Calculated properties

the Σ7 (21-30)[0001] symmetric tilt grain boundary in hcp Ru, pulled along its normal at 0 K with the lateral lattice held, 54-site bicrystal 4.3 Å across at its narrowest with boundaries 12 Å apart, 450 eV cutoff, strain counted from the clean bicrystal's length / r2SCAN / distance between the Ru-Ru neighbours that the load stretches most (at 0% strain): 2.92 Å / radius of the largest void, to the nearest nucleus (at 0% strain): 2.0 Å